1. CuAlS2 [P63/mmc], on the lattice of CuGaS2: GGA-PBEsol mean distance to the closest neighbouring atom 2.210 Å, Al-site bond length averaged over the 6 nearest neighbours 2.431 Å
2. ordered PbHf0.5Ti0.5O3 [Pmm2], -0.75% uniaxial strain along [010]: r2SCANh theoretical E_gap 3.50 eV
3. Li2TaNbO6 [R3], +2% uniaxial strain along [0001]: GGA-PBE reciprocal of the direction-averaged inverse hole effective mass 1.803 mₑ, strain energy 2.517 meV/atom, uniaxial tensile stress (negative in compression) 3.718 GPa
4. Pd2Ni2GeSi3 [Pm], +3% biaxial strain in the (001) plane: SevenNet-l3i5 (machine-learned potential) strain energy 11.30 meV/atom, mean in-plane stress (negative in compression) 4.245 GPa
5. ordered InTe0.5Se0.25S0.25 [Cm]: DFT-LDA theoretical E_gap 0.18 eV
6. ordered Hf0.5Ti1.5CN [Pmm2], -1.5% uniaxial strain along [010]: PET-OMAD-S (machine-learned potential) strain energy 4.130 meV/atom, uniaxial tensile stress (negative in compression) -8.909 GPa
7. ordered ZnS0.5Te0.5 [P3m1]: GW (G0W0@PBE) theoretical Eg^dir 1.143 eV
8. ordered Hg0.5Zn0.5Te [P63mc]: vdW-DF2 formation energy per atom -0.25 eV/atom
9. ordered Cd0.5Zn0.5Te [P3m1]: PET-OMAD-S (machine-learned potential) lowest zone-centre optic mode frequency (negative when imaginary) 33.18 cm^-1
10. PtTe2 [P-3m1]: SevenNet-0 (machine-learned potential) formation energy per atom -0.44 eV/atom; vs experiment: formation enthalpy -14 kcal/mol, or -0.202 eV/atom (298 K)
11. VNbS4, 2D form, -1% uniaxial strain along a shortest lattice vector: WC electronic density of states near the Fermi level (within about 0.2 eV) 0.595 states/eV per atom, spin polarisation in the vicinity of the Fermi level -24.97 %, highest spin moment of any atom 0.836 μB
12. CsOs2S6 [Fd-3m]: PET-OMat-S (machine-learned potential) (remark: without LO-TO splitting) highest Γ-point phonon frequency 424 cm^-1
13. NbSnO4 [Cmmm]: GGA-PBEsol cell parameter a 6.791 Å, b lattice parameter 6.907 Å, lattice constant c 3.100 Å, mass per unit volume 6.296 g/cm^3, mean distance to the closest neighbouring atom 2.034 Å, shortest Nb–neighbor distance in the first coordination shell 1.994 Å
14. Zr2HF [P-4m2]: MACE-MPA-0 (machine-learned potential) (remark: doubtful: it relaxed to a cell whose proportions differ from the given one's by over 8%) average volume per atom 14.9 Å³/atom
15. L12 YPt3: GGA-PBE (remark: doubtful) electronic density of states near the Fermi level (within about 0.2 eV) 0.658 states/eV per atom, average band velocity magnitude at EF 4.168 10⁵ m/s
16. HfZrNbN3 [I4mm], -1% biaxial strain in the (110) plane: r2SCAN meta-GGA strain energy 5.124 meV/atom, mean in-plane stress (negative in compression) -6.961 GPa
17. HfZr5N6 [Pmmm], +3.6% shear strain between [010] and [100]: GGA-PBEsol electronic density of states near the Fermi level (within about 0.4 eV) 0.312 states/eV per atom, strain energy 6.238 meV/atom, shearing stress 4.564 GPa
18. TaSiC2 [P3m1], P3m1 order with 12% unlike pairs: GGA-PBEsol (remark: doubtful: the average over energy may be far from the value at the Fermi level itself, and can even change the other way) electronic density of states near the Fermi level (within about 0.4 eV) 0.224 states/eV per atom
19. wurtzite SiGe [P63mc], +3% biaxial strain in the (0001) plane: GFN1-xTB (tight binding) reciprocal of the direction-averaged inverse hole effective mass 0.205 mₑ, strain energy 19.64 meV/atom, mean in-plane stress (negative in compression) 4.251 GPa
20. cubic SrTiO3 [Pm-3m]: WC (remark: doubtful: it includes the strain energy of another functional's geometry) structural energy difference relative to the R3m form -2.93 meV/atom
21. cubic BaZrO3 [Pm-3m], +2% biaxial strain in the (110) plane: GGA-PBEsol strain energy 10.79 meV/atom, mean in-plane stress (negative in compression) 5.902 GPa
22. MoWO5 [Cmcm]: GGA-PBE theoretical E_gap 0.00 eV
23. ordered In0.875Ga0.125P0.5As0.5 [Pmm2], -0.8% biaxial strain in the (001) plane: GGA-PBE strain energy 0.918 meV/atom, mean in-plane stress (negative in compression) -0.653 GPa
24. AuAg7InGa [Pm]: vdW-DF-C09 electronic density of states near the Fermi level (within about 0.2 eV) 0.266 states/eV per atom
25. In3GaO6 [R3]: RPBE theoretical Eg^dir 1.328 eV
26. ReMoO6 [P4/mnc]: GGA-PBE (remark: doubtful: it includes the strain energy of another functional's geometry) formation energy per atom -1.75 eV/atom
27. HfSSe, 2D form, +1.6% biaxial strain in its plane: MACE-MPA-0 (machine-learned potential) strain energy 5.020 meV/atom, mean in-plane stress (σxx + σyy)/2 (negative in compression) 1.215 N/m
28. La2RuAlO6 [I4/m], +0.5% biaxial strain in the (001) plane: GGA-PBE electronic density of states near the Fermi level (within about 0.2 eV) 0.424 states/eV per atom, spin polarisation in the vicinity of the Fermi level -89.46 %, highest spin moment of any atom 0.684 μB
29. NaNdS2 [R-3m], +1% biaxial strain in the (0001) plane: r2SCAN+D3(BJ)-ATM magnetic moment 0.75 μ_B/atom
30. Au4PF [P-43m]: PET-MAD-S 1.6 (machine-learned potential) lowest zone-centre optic mode frequency (negative when imaginary) -25.77 cm^-1
31. ordered Ta0.5Nb0.5As0.25P0.75 [C2]: DFT-LDA (remark: doubtful) electronic density of states near the Fermi level (within about 0.2 eV) 0.104 states/eV per atom
32. CsCl-type TaRu: PET-MAD-S 1.6 (machine-learned potential) (remark: doubtful: the cell is unstable against strain in DFT) elastic modulus C11 211.1 GPa, elastic modulus C12 218.1 GPa, elastic modulus C44 82.80 GPa